Compound & Symmetry & System & Theory & Remark & Result \\
\hline
pristine Mo(110) surface & - & etch step CH3Cl(g) → CH3 (on 3 Mo) + Cl (on 3 Mo) (CH3Cl breaking its C-Cl bond), lateral cell area of 1.12 nm² & rev-vdW-DF2//r2SCAN+rVV10 & not checked against measurements & E(product) − E(separated reactants) -3.26 eV \\
surface decomposition of MoOI3* to MoOI2* + I* on the Si termination of Mo3Si(110) & - & - & rev-vdW-DF2 & - & length of the breaking Mo-I bond in the transition state 4.04 angstrom; ν_imag of the transition state (magnitude, slab frozen) 31 1/cm; Bader charge on the adsorbate in the transition state (net) -1.62 e; ZPVE correction to the forward barrier height -0.02 eV \\
clean (110) surface of NiAl & - & surface Al atom (bonded to 6 Ni and 3 Al, and to Cl and P of the adsorbate; level with the adsorbate-free surface's top heavy atom) beside reacted PCl3 (split into P (on Al and Ni) and 3 × Cl (on Al and Ni)), surface coverage 1.08 nm⁻² & r2SCAN+rVV10 & other products may be lower & minimum Al–Ni bond length 2.45 angstrom; d_max(Al–Ni) 2.59 angstrom; minimum Al–Al bond length 2.87 angstrom; longest Al–Al bond length 2.91 angstrom; aluminum–chlorine bond distance to the adsorbate 2.33 angstrom; aluminum–phosphorus bond distance to the adsorbate 2.48 angstrom \\
anatase TiO2 co-doped with 1 N substituting for O and 1 interstitial H per 8 formula units & - & minimum-energy configuration among those examined, at zero applied stress & r2SCAN+rVV10 & this method missed its lab check; these methods wrongly put other TiO2 phases below rutile & E − E_rutile -15.7 meV per formula unit \\
dried a-SiO2 slab with a free OH coverage of 1.4 nm⁻² and strained Si exposed at the surface & - & S atom (bonded to H and C, and to Si of the surface) of intact adsorbed PhSH, surface coverage 0.69 nm⁻² & r2SCAN ΔSCF on r2SCAN+rVV10 geometries & its lab check passed, but had no case like this; one small patch, and a learned potential made the glass; the surface is metastable, as it has a lower form & S 2p3/2 core ionization energy (relative to the vacuum level of the surface with no adsorbate, calibrated using one experimental peak) 170.87 eV \\
Σ29 (423)[11-2] symmetric tilt grain boundary in rock-salt MgO & - & - & DFT-r2SCAN & from thin grains and few k-points, so it can be tenths of an eV off & highest occupied level relative to the bulk VBM 0.35 eV; lowest unoccupied level relative to the bulk CBM -1.34 eV \\
MoSF2 + F channel of gas-phase MoSF3 dissociation & - & - & r2SCAN-D4//ωB97X-D3(BJ) & not checked against measurements & bond cleavage energy at 0 K 4.84 eV \\
barium-doped ZrO2 in the polar Pca2_1 phase, Ba on 3.12% of cation sites with compensating V_O on 1.56% of O sites & - & lattice-matched to the polar phase's (001) plane under +1% biaxial strain, own minimum-energy orientation, cation disorder from a single Zr31BaO63 SQS & DFT (LDA) & not checked against measurements & total energy relative to the ferroelectric orthorhombic (Pca2_1) film -5.3 meV per formula unit \\
hydrogen-assisted abstraction RhCl(CO)2* + H* → Rh(CO)2* + HCl* on Rh(111) precovered with 6.0 H per nm² & - & simulation cell of 1.01 nm² in the surface plane & harmonic transition-state theory on optB88-vdW//rev-vdW-DF2 & the same calculation in rev-vdW-DF2 missed its lab check on clean surfaces' barriers; only an estimate, as no saddle converged; may be too fast, as any rise to the separated fragments isn't counted & log10 of the forward rate constant in s⁻¹ at 200 °C, per site at unit coverages -1.6; log10 of the forward rate constant in s⁻¹ at 300 °C, per site at unit coverages 1.3; log10 of the forward rate constant in s⁻¹ at 400 °C, per site at unit coverages 3.4 \\
O3(a) → O2(a) + O(a) on the Ir(111) surface with a preadsorbed oxygen density of 9.7 atoms/nm² & - & simulation cell of 1.03 nm² in the surface plane & optB88-vdW//rev-vdW-DF2 & not checked against measurements; the layer rearranges into a higher form than its reference, and a lower one may exist; it may split as it lands; the search may have missed a lower arrangement of the layer & reaction energy at infinite separation of the adsorbed species -1.01 eV \\
the second transition state in the aqueous oxidation of the Si-Si bond of SiH(SiH3)2-SiH3 (a cluster model of silicon) by H2O2 with F⁻ & - & 3 further explicit waters, etchant at 1 mol/L, its parts already together, multistep oxidation; at this point: Si-O forms, Si-Si breaks, O-O breaks and H transfer & B3LYP-D4/C-PCM & - & distance between the central Si and the leaving Si 2.488 angstrom; magnitude of the imaginary wavenumber 526 1/cm; forming Si–O bond distance 2.534 angstrom; angle θ between the incipient bond and the bond to the leaving group (LG) 42 degrees \\
2H-MoSe2 & P63/mmc & Hf on Mo's site & DFT-HSE06 & - & zero-phonon line for hole capture in charge state -2 0.73 eV; relaxation energy for hole capture in charge state -2 0.05 eV; E_em (radiative h⁺ capture, initial charge -2) 0.68 eV; emission linewidth at 300 K for hole capture by the -2 charge state 0.12 eV \\
porous organosilicate glass (SiCOH) with two methyl groups to three Si (modelled as Si27C18O45H54) & - & reaction Si-CH3 + H2 → Si-H + CH4 of one molecule with one Si-CH3 bond, lowest found in a search over such bonds & PBE0-D3(BJ) on r2SCAN+rVV10 geometries & barely checked against measurements; the glass is a bond-switching model; probably about 0.2 eV too low, to judge by coupled cluster on molecules & E(TS) − E(free molecule) − E(empty glass) 2.92 eV \\
silicon (100)-(2×1) with a single hydrogen on each dimer atom & - & etch step (*Ge)(*Si)(*SiH)SiF + HF(g) + H2O(g) → (*Si)(*SiH)SiF2 + *GeH + H2O(g) (HF breaking the Si-Ge back bond, with H2O as the proton's relay; Ge in place of one of the site's Si neighbours), lateral cell area of 1.18 nm² & RPBE//r2SCAN+rVV10 & not checked against measurements & joint adsorption energy of both molecules prior to reaction, with negative values for bound states -0.06 eV; energy change of reaction, separated reactants to products after desorption -0.19 eV; energy of the adsorbed products relative to the separated reactants, before desorption -0.09 eV; energy change on desorption of the gaseous product -0.10 eV \\
1L-NbOBr2 in the NbOI2-type phase & - & with -2% biaxial strain applied, after relaxing an initially polar structure & DFT-PBEsol & not checked against measurements; it has no polar well & lattice constant along the metal-oxygen chain axis 3.786 Å; lattice constant along the halogen-bridged axis 6.826 Å; height difference h between the uppermost and lowermost atomic planes 4.20 angstrom; metal dimerization (long minus short metal-metal distance across the halogen bridges) 0.912 Å; 2D stress along the metal-oxygen chain axis (positive if tensile) -3.21 N/m; 2D stress along the halogen-bridged axis (positive if tensile) -1.44 N/m \\
interstitial F in a stack of monoclinic ZrO2(010) between TiN(001) electrodes & - & 1.9 Å from the electrode's outer plane at interface 1, 9.2×10¹³ per cm² & DFT-PBEsol & one site in one model; the defect moves or rebonds away from this site & Bader charge transfer from defect to electrode, in electrons gained by the electrode -0.38; net Bader charge of the F atom -0.77 e \\
isolated neutral Al–Rb diatomic system & - & lowest electronic state found, positive when Rb carries the partial positive charge & scalar-relativistic r2SCAN & - & dipole moment at R = 1.1 Å 5.81 D; dipole moment at R = 1.2 Å 5.85 D; dipole moment at R = 1.3 Å 6.02 D; dipole moment at R = 1.4 Å 6.26 D; dipole moment at R = 1.5 Å 6.52 D; dipole moment at R = 1.6 Å 6.76 D \\
Si substituting for Co at the Σ9 (221)[1-10] symmetric tilt grain boundary in fluorite CoSi2 & - & 1.27 nm² per antisite atom & RPBE & not checked against measurements & segregation energy at the most stable site, relative to a substitutional site in bulk CoSi2 (negative = favorable segregation) -0.21 eV \\
CH3NH2 on Al-terminated RuAl(100) & - & - & detailed balance with unit sticking on r2SCAN+rVV10//rev-vdW-DF2 & the same calculation in rev-vdW-DF2 missed its lab check on binding energies; the program warned about an electronic state & log10 k_des (s⁻¹) at 200 °C 4.7; log10 k_des (s⁻¹) at 300 °C 6.7; log10 k_des (s⁻¹) at 400 °C 8.1 \\
gas-phase dissociative ionization e⁻ + TeMe2 → TeMe + CH3⁺ + 2 e⁻ & - & - & ωB97M-V//ωB97X-D3(BJ) & not checked against measurements & thermodynamic energy threshold E_thr at 0 K 11.92 eV \\
4H-SiC & P6_3mc & La incorporated on the Si sublattice (La(Si)), Wyckoff 2a site, 4-fold coordinated by C, mean neighbour distance 1.88 Å & DFT-HSE06 & not checked against measurements & lowest value of q among the stable charge states -1 e \\
amorphous InGaZnO_x (In/Ga/Zn molar ratio 2/2/1) & - & In atom (bonded to 6 O at 2.07 to 2.31 Å), non-defective cell, melt-quench realization 2 & DFT-r2SCAN & such values missed their lab check, which had only other elements; a learned potential made the glass & ¹¹⁵In quadrupolar coupling constant C_Q 151 MHz; EFG asymmetry parameter η 0.88 \\
gaseous C2H5Cl & - & name: chloroethane & ωB97M-V//ωB97X-D3(BJ) & not checked against measurements & EA_ad (anion is a loosely bound fragment complex) 0.17 eV \\
bare Cu(111) surface & - & surface Cu atom (bonded to 9 Cu, and to O of the adsorbate; 0.1 Å above the adsorbate-free surface's top heavy atom) beside the adsorbed product of the step MoO2Cl* → MoO2* + Cl* (earlier: MoO2Cl2 dissociates at its bond to Cl), surface coverage 1.14 nm⁻² & r2SCAN on r2SCAN+rVV10 geometries & the product may have lower forms & Bader effective charge of copper in the ground state 0.19 e; Bader charge of Cu with the core hole (hole charge included) 0.69 e \\